| crystal | space group | functional | formation enthalpy [eV per atom] |
|---|---|---|---|
| CdSbScTe | R3m, No. 160 | PBEsol | -0.4 |
| YGaF6 | Fm-3m | LDA | -3.6 |